Simulation summary

At the DFT (r2SCAN) level, tetragonal Ti₄NiRh [P4/mmm, No. 123] shows a bulk modulus B of 162 GPa.

At the DFT (r2SCAN) level, NiCuAuZn [Pmmm] shows a bulk modulus B of 166 GPa.

According to DFT (r2SCAN), trigonal YbZn₂As₂ [P3̄m1, No. 164] has a bulk modulus B of 68 GPa.

At the r²SCAN+rVV10 level, orthorhombic GeVTe₄ [Cmc2₁, No. 36] shows a bulk modulus B of 28 GPa.

At the DFT (r2SCAN) level, tetragonal HfZr₂Ni₉ [P4/mmm, No. 123] shows a bulk modulus B of 190 GPa.

According to DFT (r2SCAN), hexagonal Au₂InGa₂ [P6₃/mmc, No. 194] has a bulk modulus B of 91 GPa.

According to DFT (r2SCAN), triclinic Ni₁₀Sn₅P₃ [P1̄, No. 2] has a bulk modulus B of 142 GPa.

At the DFT (r2SCAN) level, TbMg2 [P63/mmc] shows a bulk modulus B of 44 GPa.

According to DFT (r2SCAN), YTiSi3 [P63/mmc] has a bulk modulus B of 111 GPa.

At the DFT (r2SCAN) level, hexagonal Bi₃(TeO₆)(BO₃) [P6₃, No. 173] shows a bulk modulus B of 70 GPa.

According to r²SCAN+U, orthorhombic MgFeInO₄ [Imma, No. 74] has a bulk modulus B of 169 GPa.

At the DFT (r2SCAN) level, trigonal SrPtRhO₆ [P312, No. 149] shows a bulk modulus B of 103 GPa.